First-principles data

- EuIn2P2 [P63/mmc]: r2SCAN+rVV10 mean Bader basin volume (Eu) 19.8 Å³, mean Bader basin volume (In) 24.8 Å³, mean Bader basin volume (P) 28.4 Å³
- Pt-Cu-Al compound Pt6CuAl [P4/mmm, No. 123]: DFT (r2SCAN) mean Bader basin volume (Pt) 17.0 Å³, mean Bader basin volume (Cu) 10.1 Å³, mean Bader basin volume (Al) 4.8 Å³
- scandium indium chloride (ScInCl4) [Pbcn, No. 60]: r2SCAN+rVV10 mean Bader basin volume (Sc) 9.7 Å³, mean Bader basin volume (In) 32.1 Å³, mean Bader basin volume (Cl) 32.7 Å³
- Al2CuO4 spinel: DFT (r2SCAN) mean Bader basin volume (Cu) 10.5 Å³, mean Bader basin volume (Al) 3.2 Å³, mean Bader basin volume (O) 12.3 Å³
- calcium chromium ruthenium phosphide (CaCrRuP2) [I-4m2, No. 119]: DFT (r2SCAN) mean Bader basin volume (Ca) 12.7 Å³, mean Bader basin volume (Cr) 11.2 Å³, mean Bader basin volume (Ru) 17.9 Å³, mean Bader basin volume (P) 19.1 Å³
- EuC2 [C2/c]: DFT (r2SCAN) mean Bader basin volume (Eu) 18.5 Å³, mean Bader basin volume (C) 16.1 Å³
- Mg-In-Ga compound Mg2In9Ga [P4/mmm, No. 123]: DFT (r2SCAN) mean Bader basin volume (Mg) 8.6 Å³, mean Bader basin volume (In) 28.0 Å³, mean Bader basin volume (Ga) 22.4 Å³
- AgGeF5 [C2/c, No. 15]: DFT (r2SCAN) mean Bader basin volume (Ag) 20.3 Å³, mean Bader basin volume (Ge) 5.5 Å³, mean Bader basin volume (F) 14.6 Å³
- LiCe4Ge4 [Pnma]: DFT (r2SCAN) mean Bader basin volume (Li) 4.2 Å³, mean Bader basin volume (Ce) 24.1 Å³, mean Bader basin volume (Ge) 32.5 Å³
- CoPt4Be [P4/mmm]: DFT (r2SCAN) mean Bader basin volume (Co) 9.7 Å³, mean Bader basin volume (Pt) 17.1 Å³, mean Bader basin volume (Be) 1.8 Å³
- potassium lanthanum actinium telluride (K3LaAc2Te6) [C2/m, No. 12]: r2SCAN+rVV10 mean Bader basin volume (K) 22.8 Å³, mean Bader basin volume (La) 24.2 Å³, mean Bader basin volume (Ac) 27.6 Å³, mean Bader basin volume (Te) 55.3 Å³
- Th-Cd compound Th6Cd23 [Fm-3m, No. 225]: DFT (r2SCAN) mean Bader basin volume (Th) 29.3 Å³, mean Bader basin volume (Cd) 22.3 Å³
- C22H24O16Sm2 [P-1, No. 2]: r2SCAN+rVV10 mean Bader basin volume (Sm) 14.5 Å³, mean Bader basin volume (H) 5.0 Å³, mean Bader basin volume (C) 8.8 Å³, mean Bader basin volume (O) 15.8 Å³
- Mg-Mo-Ru compound MgMoRu2 [Fm-3m, No. 225]: DFT (r2SCAN) mean Bader basin volume (Mg) 4.7 Å³, mean Bader basin volume (Mo) 14.6 Å³, mean Bader basin volume (Ru) 19.3 Å³
- C12H18Cl4N4Zn [P-1, No. 2]: r2SCAN+rVV10 mean Bader basin volume (N) 15.2 Å³, mean Bader basin volume (H) 5.4 Å³, mean Bader basin volume (Zn) 12.3 Å³, mean Bader basin volume (C) 9.8 Å³, mean Bader basin volume (Cl) 33.8 Å³
- C12H16Cl2CuN8 [C2/c, No. 15]: r2SCAN+rVV10 mean Bader basin volume (Cu) 10.4 Å³, mean Bader basin volume (C) 11.0 Å³, mean Bader basin volume (N) 12.1 Å³, mean Bader basin volume (H) 5.1 Å³, mean Bader basin volume (Cl) 33.9 Å³
- rubidium ytterbium fluoride (RbYbF3) [Pm-3m, No. 221]: DFT (r2SCAN) mean Bader basin volume (Rb) 27.5 Å³, mean Bader basin volume (Yb) 14.6 Å³, mean Bader basin volume (F) 17.2 Å³
- barium silver bismuth arsenide (BaAg2BiAs) [P4/nmm, No. 129]: r2SCAN+rVV10 mean Bader basin volume (Ba) 27.3 Å³, mean Bader basin volume (Ag) 22.0 Å³, mean Bader basin volume (Bi) 31.6 Å³, mean Bader basin volume (As) 26.0 Å³
- Na5Mg2Tl4 [P2/m]: DFT (r2SCAN) mean Bader basin volume (Na) 12.6 Å³, mean Bader basin volume (Mg) 10.9 Å³, mean Bader basin volume (Tl) 54.9 Å³
- C6H12Cl2GeSe2 [Cmc21]: r2SCAN+rVV10 mean Bader basin volume (Ge) 21.1 Å³, mean Bader basin volume (C) 9.0 Å³, mean Bader basin volume (H) 6.4 Å³, mean Bader basin volume (Se) 25.9 Å³, mean Bader basin volume (Cl) 32.5 Å³
- Y-Mg-In compound Y6MgIn [P4/mmm, No. 123]: DFT (r2SCAN) mean Bader basin volume (Y) 26.8 Å³, mean Bader basin volume (Mg) 33.5 Å³, mean Bader basin volume (In) 45.1 Å³
- vanadium manganese phosphide (VMn3P4) [Pm, No. 6]: DFT (r2SCAN) mean Bader basin volume (V) 9.3 Å³, mean Bader basin volume (Mn) 9.8 Å³, mean Bader basin volume (P) 16.9 Å³
- C20H28Cl2CoN8O12 [P-1]: r2SCAN+rVV10 mean Bader basin volume (Co) 9.3 Å³, mean Bader basin volume (C) 9.7 Å³, mean Bader basin volume (O) 16.6 Å³, mean Bader basin volume (N) 11.9 Å³, mean Bader basin volume (H) 5.5 Å³, mean Bader basin volume (Cl) 5.4 Å³
- potassium sodium silver chloride (K4Na3AgCl8) [R-3m, No. 166]: r2SCAN+rVV10 mean Bader basin volume (K) 20.3 Å³, mean Bader basin volume (Na) 9.4 Å³, mean Bader basin volume (Ag) 20.8 Å³, mean Bader basin volume (Cl) 34.6 Å³